First-principles data

Calculations on the reaction 15/2 Cu(s) + Si2H6(g) → 1/2 Cu15Si4(s) + 3 H2(g) with RPBE//rev-vdW-DF2 (remark: not checked against measurements) yield an electronic energy change of the reaction, ΔE of -0.73 eV, a reaction free energy at 200 °C with each gas at 1 bar of -1.88 eV, a reaction free energy at 300 °C with each gas at 1 bar of -2.09 eV and a reaction free energy at 400 °C with each gas at 1 bar of -2.31 eV.
With harmonic transition-state theory on RPBE//rev-vdW-DF2, we obtain for the reaction CH3N* → CH3* + N* on Si-terminated tetragonal WSi2(112) a log10 of the forward rate constant in s⁻¹ at 200 °C of -4.9, a log10 of the forward rate constant in s⁻¹ at 300 °C of -1.6, a log10 of the forward rate constant in s⁻¹ at 400 °C of 0.8 and a lg(k_rev/s⁻¹) at 300 °C, site-normalised, unit coverages of -11.4.
Calculations on the reaction 1/2 [RhCl3]2(g) + 3/2 HCHO(g) → Rh(s) + 3/2 CO(g) + 3 HCl(g) with ωB97M-V with measured sublimation enthalpies (remark: this method missed its lab check) yield a ΔrH(298 K) of -2.56 eV.
With HISS, we obtain for H interstitial in amorphous In-Ga-Zn-O (In:Ga:Zn = 1:1:4) (N = 156 atoms, sample 2, EF − E_CBM = 0, with respect to ½H2) (remark: a learned potential made the glass; not checked against measurements) a minimum formation energy among the sites for charge +1 of -1.11 eV and an E_form at the most stable site (q = -1, hydride only for q = -1) of 0.28 eV.
With transition-state theory on ωB97M(2)//PBE0-D3(BJ), we obtain for the gas-phase reaction HfEt4 + NH3 → HfEt3(NH2) + C2H6 (remark: not checked against measurements; the barrier from the reactants' complex may be much higher) a log10(k′/s⁻¹), with k′ the pseudo-first-order rate constant at 100 Pa co-reactant and 200 °C of -1.3, a log10(k′/s⁻¹), with k′ the pseudo-first-order rate constant at 100 Pa co-reactant and 300 °C of -0.7 and a log10(k′/s⁻¹), with k′ the pseudo-first-order rate constant at 100 Pa co-reactant and 400 °C of -0.3.
Calculations on hydrogen on oxygen's site in a stack of monoclinic HfO2(010) sandwiched between TiN(001) electrodes with 7.5 more oxygen atoms per nm² (2.0 Å from the outermost atomic plane of the electrode at interface 1, coordinated by 1 Hf and 1 Ti, 9.4×10¹³ cm⁻²) with HSE06 (remark: one site in one model; the defect moves or rebonds away from this site) yield a Bader electron transfer from the defect to the electrode of 1.63 and a net Bader charge of the H atom of 0.65 e.
Calculations on 4H-Ag (P63/mmc) with PBEsol + Boltzmann transport with electron-phonon scattering (remark: the same calculation in r2SCAN missed its lab check on Hall coefficients for a constant mean free path) yield a weak-field ordinary Hall coefficient at 295 K with the magnetic field along the a axis of -0.933 ×10⁻¹⁰ m³/C, a weak-field ordinary Hall constant at 295 K for a c-axis field (positive if hole-like) of -0.579 ×10⁻¹⁰ m³/C, a 295 K ordinary Hall coeff. (low field, avg. over directions, − for electrons, + for holes) of -0.815 ×10⁻¹⁰ m³/C and a phonon-limited Hall mobility at 295 K from direction-averaged transport coefficients of 45 cm²/(V s).
With r2SCAN+rVV10, we obtain for tricarbonyl(2,3-dimethylbutadiene)ruthenium adsorbed on a full inhibitor layer of butylphosphonic acid (bound by BuPO3H2 → PC4H10O3* + ½ H2; 5.4 per nm²) on clean Cu(111) surface (1.48 nm² of surface per supercell) (remark: not checked against measurements) a molecular adsorption energy, E(surface + molecule) − E(surface) − E(molecule) of -0.43 eV.
Calculations on an In atom (with a share of the trapped electrons; neighbours O at 2.13, 2.17, 2.24 and 2.41 Å; nearest metal Zn at 2.53 Å; 2.88 Å from the defect) at interstitial H (charge -1; as a hydroxyl; nearest metals Zn at 2.6 Å, In at 2.7 Å, In at 2.7 Å, Zn at 2.9 Å and In at 2.9 Å) in amorphous phase of In-Ga-Zn-O with 2:1:2 cation stoichiometry with HSE06 on r2SCAN geometries (remark: such values missed their lab check, which had only other elements; a learned potential made the glass; it may ionize in a larger cell; metals trap two of the electrons, and in HSE06 such forms are almost never as stable as charge +1) yield a ¹¹⁵In nuclear quadrupole coupling constant (C_Q) of -332 MHz and a ηQ of 0.12.
Calculations on the reaction Si-CH3 + H2O → Si-OH + CH4 of one molecule with one Si-CH3 bond in amorphous Si36N22C28H54 (SiCN:H, [H] = 39 at.%) (one bond chosen for a low TS, 1.86 Å long, coordination 3 N + 1 C at the attacked Si and 3 H + 1 Si at the leaving C, angles to the bond at that C 109°, 112°, 113°) with rev-vdW-DF2 on r2SCAN+rVV10 geometries (remark: not checked against measurements; the glass is a bond-switching model) yield an energy of the pre-reaction complex relative to the gas-phase molecule and the bare glass of -0.33 eV.
Calculations on an In atom (neighbours O at 2.08, 2.13, 2.15, 2.24 and 2.26 Å; nearest metal Zn at 3.05 Å; 5.62 Å from the defect) at an O vacancy (charge +1; the missing O was bonded to 2 In and 2 Zn; nearest metals In at 2.0 Å, Zn at 2.2 Å, Zn at 2.6 Å, In at 3.2 Å and In at 3.5 Å) in amorphous phase of In-Ga-Zn-O with 4:2:3 cation stoichiometry with r2SCAN (remark: not checked against measurements; a learned potential made the glass; it may ionize in a larger cell; this method's Ga and In couplings were 30 to 70% too small in two measured radicals; the isotropic part lacks core polarization; this form is never the stable one in HSE06) yield an isotropic hyperfine constant A_iso of ¹¹⁵In of 377 MHz, a smallest-magnitude principal value of the ¹¹⁵In hyperfine tensor of 366 MHz, a principal hyperfine parameter Aii of ¹¹⁵In (second largest in magnitude) of 368 MHz and a principal ¹¹⁵In hyperfine coupling constant of greatest magnitude of 396 MHz.
Calculations on thermal ALD of RuSi on Ru/Si-terminated CsCl-type RuSi(110) from RuH2(PF3)4, then SiH4 (doses: 10 Pa for 2 s then 100 Pa for 10 s, with 5 s purges) with a mean-field microkinetic model on RPBE//rev-vdW-DF2 (worse than guessing on published processes) (remark: this model missed its lab check; growth from the precursor alone may be false; no growth of RuSi; that may be false, as this functional puts deposition too far uphill) yield a net growth per cycle (GPC) of Ru at 100 °C of 0.00 atoms/nm², a net growth per cycle (GPC) of Si at 100 °C of 0.00 atoms/nm², a net growth per cycle (GPC) of Ru at 200 °C of 0.00 atoms/nm², a net growth per cycle (GPC) of Si at 200 °C of 0.00 atoms/nm², a net growth per cycle (GPC) of Ru at 300 °C of 0.00 atoms/nm² and a net growth per cycle (GPC) of Si at 300 °C of 0.00 atoms/nm².
Calculations on the P21/c phase of Hf0.5Zr0.5O2 (+1% biaxial strain relative to the polar phase's (111) plane, lowest-energy orientation for this phase, one Hf16Zr16O64 SQS cell) with PBEsol (remark: not checked against measurements) yield a relative energy (polar Pca2_1 film = 0) of 15.8 meV per formula unit.
With HSE06 on r2SCAN+rVV10 geometries, we obtain for Sr5Ti4O13 in the Ruddlesden-Popper structure ((001) film at -0.5% biaxial strain, space group Ccce) (remark: not checked against measurements) a computed band gap of 3.41 eV.
Calculations on the etch step (*Si)3Si• + CH3F(g) → (*Si)3SiF + CH3(g) (the dangling bond taking F from CH3F) on H-terminated Si(111) (one H per surface Si atom) (simulation box with 1.15 nm² in-plane area) with transition-state theory on rev-vdW-DF2//r2SCAN+rVV10 (remark: r2SCAN+rVV10 missed its lab check on barriers; semilocal DFT tends to lower or remove radicals' barriers) yield a log₁₀ of the barrier-crossing rate (s⁻¹ per free site) from the gas phase at 25 °C and 1 Torr of -3.1, a log₁₀ of the barrier-crossing rate (s⁻¹ per free site) from the gas phase at 250 °C and 1 Torr of 0.2, a log₁₀ of the barrier-crossing rate (s⁻¹ per free site) from the gas phase at 600 °C and 1 Torr of 2.2 and a decadic logarithm of the barrier-crossing rate constant in s⁻¹ from the adsorbed state at 25 °C of 4.0.
Calculations on the P_Al defect in wurtzite AlN (P6_3mc) (charge -2, atom: Al with 5 N at 1.93 to 2.07 Å, 4.6 Å from the defect) with r2SCAN yield a ground-state q_Bader(Al) of 2.42 e and a change in Al Bader charge relative to the perfect crystal of 0.02 e.
With ωB97M-V/SMD//B3LYP-D4, we obtain for the aqueous cleavage of the Ge-O bond of Ge(OH)3-OGe(OH)3 (a cluster model of GeO2) by HBr (3 further explicit waters, etchant at 1 mol/L, its parts already together, associative path) (remark: this method missed its lab check) a gas-phase electronic contribution to ΔG‡ at 25 °C of -130.7 kJ/mol, a solvation contribution to the Gibbs free energy of activation (implicit solvent, 25 °C) of 94.2 kJ/mol, a ΔZPVE term in ΔG‡ (25 °C) of 12.2 kJ/mol, a thermal contribution to the activation enthalpy (excluding zero-point energy) at 25 °C of -1.3 kJ/mol and a −TΔS contribution to ΔG‡ at 25 °C of 61.2 kJ/mol.
With PBEsol, we obtain for orthorhombic La2Zn5Pb (Cmcm) (r²SCAN geometry, a < c < b setting) a resistivity–mean free path product for transport along a, constant-λ approximation of 18.9 ×10⁻¹⁶ Ω m², a ρ₀λ product along b (constant mean free path approximation) of 39.4 ×10⁻¹⁶ Ω m², a ρ₀λ product along c (constant mean free path approximation) of 28.0 ×10⁻¹⁶ Ω m² and a ρλ product (constant mean free path, from the direction-averaged conductivity) of 26.3 ×10⁻¹⁶ Ω m².
Calculations on a single gas-phase pair of neutral Pd and La atoms (lowest electronic state found, unrestricted calculation) with scalar-relativistic r2SCAN yield a ⟨S²⟩(R = 0.8 Å) of 3.76, a ⟨S²⟩(R = 0.9 Å) of 0.75, a ⟨S²⟩(R = 1 Å) of 0.77, a ⟨S²⟩(R = 1.1 Å) of 0.77, a ⟨S²⟩(R = 1.2 Å) of 0.77 and a ⟨S²⟩(R = 1.3 Å) of 0.77.
With transition-state theory on ωB97M-V//r2SCAN+rVV10, we obtain for the reaction NH2* + aniline → NHPh* + NH3 on a-Si3N4 with 4.3 NH2/nm² and 4.3 NH/nm² (supercell area 1.16 nm², p_gas = 10 Pa) (remark: r2SCAN+rVV10 missed its lab check on sticking probabilities; its edge-sharing tetrahedra may be unusually reactive; one patch of a glass that a learned potential made; the slab has a lower form; with estimated vibrations) a log10 of the rate constant of the reverse reaction in s⁻¹ at 250 °C of -5.3 and a log10 of the probability of reaction per gas-surface collision at 250 °C of -16.2.
Calculations on the reaction HCl* → Cl* + H* on Si-terminated ZrSi2(021) (axes c < a < b) with rev-vdW-DF2 (remark: this method missed its lab check; the saddle is mainly another motion than the bond's breaking) yield a reaction barrier measured from the adsorbed reactant of 0.05 eV and a transition-state level on the energy profile, with the gas-phase reactant as zero of -0.18 eV.
Calculations on the gas-phase reaction Se(OEt)2 → SeH(OEt) + MeCHO with PBE0-D3(BJ) (remark: not checked against measurements) yield a single-step enthalpy barrier at 298 K of 170.6 kJ/mol and a STS − S_reactants at 298 K and 1 bar, single step of -7 J/(mol K).
With HSE06, we obtain for the V_Si defect in orthorhombic Si2N2O (Cmc2_1) (charge -1, spin 1/2, about C1 symmetry, nucleus: N with 2 Si at 1.71 Å, with the most spin) (remark: this charge is never the stable one) a net p-electron spin within the atom's projector augmented-wave sphere of 0.538 electrons.
With ωB97X-D3(BJ), we obtain for an intermediate complex in the ligand exchange AlH(CH3)2 + Al(C2H5)3 → AlH(C2H5)(CH3) + Al(C2H5)2(CH3) in the gas phase (singlet state, after bond formation but before bond cleavage) a Al-C distance (shorter bond that the reaction breaks) of 2.12 Å, a Al-C Mayer bond order (shorter bond that the reaction breaks) of 0.58, a Al-C distance (longer bond that the reaction breaks) of 2.15 Å, a Al-C Mayer bond order (longer bond that the reaction breaks) of 0.54 and an Al–C separation for the bond created by the reaction of 2.13 angstrom.
Calculations on the gas-phase ligand-exchange reaction NbBr5 + SiH3N(CH3)2 → Nb(N(CH3)2)Br4 + SiH3Br with ωB97M-V//ωB97X-D3(BJ) (remark: not checked against measurements) yield a reaction enthalpy ΔHr (298 K) of -51.7 kJ/mol, a ΔG of reaction at 100 °C and 1 bar of -51.8 kJ/mol, a ΔG of reaction at 200 °C and 1 bar of -51.6 kJ/mol, a ΔG of reaction at 300 °C and 1 bar of -51.4 kJ/mol and a ΔG of reaction at 400 °C and 1 bar of -51.2 kJ/mol.
With DD-RSH-CAM, we obtain for the H_O defect in hexagonal La2O3 (lattice site of multiplicity 1 and Wyckoff letter a, bonded to 6 La and 6 O, bond lengths averaging 2.94 Å) (remark: this charge state isn't settled) a r_min(H–La), charge state q = -1 of 2.80 angstrom and an off-center displacement of H (charge state -1) of 0.00 angstrom.
Experimentally, ZrCl3 (phase not stated) has a formation enthalpy of -719.6 kJ/mol. With r2SCAN+rVV10//rev-vdW-DF2, we obtain for hexagonal ZrCl3 (P6_3/mcm) (remark: not checked against measurements; has imaginary modes; open d shells are described poorly without a U) a heat of formation of -2.11 eV per atom.
Calculations on the Si_i defect in diamond (C) (charge state 0, 2 unpaired spins) with PBEsol (partly with r2SCAN force constants) + T-matrix (remark: not checked against measurements; leaves out scattering by the defect's spin or reorientation; from a small supercell, whose images affect the defect strongly) yield a ν_res for phonon scattering of 7.5 THz.
Calculations on Ta5Ge3B (P63/mcm) (r2SCAN structure) with PBEsol + Boltzmann transport with a constant relaxation time (remark: the same calculation in r2SCAN missed its lab check on Hall coefficients for a constant mean free path; a component's sign depends on the scattering that is assumed) yield a weak-field ordinary Hall coefficient at 295 K with the magnetic field along the a axis of -6.37 ×10⁻¹⁰ m³/C, a weak-field ordinary Hall constant at 295 K for a c-axis field (positive if hole-like) of -2.56 ×10⁻¹⁰ m³/C and a 295 K ordinary Hall coeff. (low field, avg. over directions, − for electrons, + for holes) of -5.10 ×10⁻¹⁰ m³/C.
Calculations on the reaction [C2H5O]* + Mo(NtBu)2(NMe2)2 → NMe2* + [C2H5O]Mo(NtBu)2(NMe2) (Mo(NtBu)2(NMe2)2 = bis(tert-butylimido)bis(dimethylamido)molybdenum) at a full inhibitor layer of ethanol (bound by EtOH → C2H5O* + ½ H2; 5.9 per nm²) on clean Mo(110) surface (1.54 nm² of surface per supercell) with optB88-vdW//r2SCAN+rVV10 (remark: not checked against measurements; the separated products may be too high) yield a ΔE, separated reactants → separated products of 1.34 eV.
With scalar-relativistic CCSD(T), we obtain for a single gas-phase pair of neutral Sr and Te atoms (lowest-energy electronic solution found, vs. two non-interacting atoms) (remark: not checked against measurements) a V(r = 0.9 Å) of 382.3 eV, a V(r = 1 Å) of 252.3 eV, a V(r = 1.1 Å) of 172.2 eV, a V(r = 1.2 Å) of 119.8 eV, a V(r = 1.3 Å) of 83.56 eV and a V(r = 1.4 Å) of 58.24 eV.
Calculations on an In atom (bonded to 6 O; 3.74 Å from the defect) at interstitial H (charge -1; as a hydroxyl; nearest metals Zn at 2.3 Å, Ga at 2.4 Å, In at 2.6 Å, In at 2.6 Å and In at 2.9 Å) in amorphous In-Ga-Zn oxide (In:Ga:Zn = 10:1:1) with LAK on r2SCAN geometries (remark: such values missed their lab check, which had only other elements; a learned potential made the glass; it may ionize in a larger cell; metals trap two of the electrons, and in HSE06 such forms are almost never as stable as charge +1; includes a lasting rearrangement of the glass; the sign means little, as η is near 1) yield a ¹¹⁵In nuclear quadrupole coupling constant (C_Q) of 119 MHz.